Simulation summary

Iridium substituting for platinum (Ir_Pt) in In3Pt2Ca3 in P31m, #157 (sublattice concentration 1/6) was studied in GGA-PBEsol, where its energy of substitution equals 1.33 eV.

A sheet of Nb2Sn3S10 in C2/m (1 layer) was studied in rev-vdW-DF2, where its E_vac − E_VBM equals 6.06 eV.